First-principles data

According to HSE06, a neutral In vacancy in Sc4Ru3In in P4/mmm (32-atom cell) has an average DOS within approximately ±0.4 eV of the Fermi level of 0.448 states/eV per atom.

According to r²SCAN, orthorhombic IrIn3 in Cmcm has a length of lattice vector a of 3.985 Å, a b lattice parameter of 9.628 Å, a unit-cell edge length c of 8.717 Å, a mass per unit volume of 10.66 g/cm3, an average nearest-neighbor distance of 2.771 Å and a smallest interatomic separation of 2.770 Å.

At the PBEsol level, a substitutional Re atom (Re_Ta) in body-centered cubic Ta (substitution level 1/32) shows an average DOS within approximately ±0.4 eV of the Fermi level of 1.210 states/eV per atom.

According to PBEsol, the (100) face of orthorhombic LaCoAl in Pbcm (16.7 Å thick layer) has an average DOS within approximately ±0.2 eV of the Fermi level of 0.796 states/eV per atom.

At the HSE12 level, a neutral Se vacancy (V_Se) (site 1 of 4) in monoclinic Cd5HgSe4Te2 in Cm (36 atoms/cell) shows a calculated max. energy gap near E_F of 1.792 eV and a calculated ε(lowest unoccupied) − ε(highest occupied) of 1.792 eV.

According to HSE06, monoclinic Sr2Sc2O5 in C2/m has a cell volume per atom of 14.8 Å^3/atom.

At the r²SCAN level, substitutional Sb on the Sn site (Sb_Sn) in hexagonal CaLaPt4Sn2 in P-6m2 (substitution level 1/8) shows an average DOS within approximately ±0.4 eV of the Fermi level of 0.471 states/eV per atom.

At the r²SCAN level, the (100) face of monoclinic Sc2AlN3 in P2_1/m (5.3 Å thick layer) shows a γ_surf of 3.68 J/m^2.